1. NaVF4 (P21/c), (001) surface, 3.7 Å film: PBEsol electron affinity χ 3.13 eV